DFT results

We ran r2SCAN, of the electrons alone, at long wavelengths on Bi2Te3 (dibismuth tritelluride) (#164) and found that its birefringence is 1.145 and its refractive index is 4.461. In the lab, Bi2Te3 (R-3m) shows a refractive index of 9.2.
When Bi2Sn2Se5 (C2/m) is calculated with r2SCAN, of the electrons alone, at long wavelengths, the birefringence is 0.556 and the refractive index is 4.513.
We ran r2SCAN, of the electrons alone, at long wavelengths on Ga2Te5 (digallium pentatelluride) (#87) and found that its birefringence is 0.643 and its refractive index is 3.610.
We ran r2SCAN, of the electrons alone, at long wavelengths on scheelite-type silver(I) perrhenate and found that its birefringence is 0.015 and its refractive index is 2.127.
We ran r2SCAN, of the electrons alone on Cl6Cs2GeSn (#160) and found that its birefringence is 0.062 and its refractive index is 2.047.
When Rb2Se4Te (#12) is calculated with r2SCAN, of the electrons alone, at long wavelengths, the birefringence is 0.561 and the refractive index is 2.670.
We ran r2SCAN, of the electrons alone, at long wavelengths on Na2Nb3O9Rb (#26) and found that its birefringence is 0.162 and its refractive index is 2.202.
When montroydite (mercury monoxide) is calculated with r2SCAN, of the electrons alone, the birefringence is 0.432 and the refractive index is 2.394. Measurements on HgO (Pnma) find a size of the birefringence of 0.28 (montroydite, at 671 nm, greatest minus least index, Li light) and a refractive index of 2.5 (montroydite, orthorhombic, at 589 nm, single value).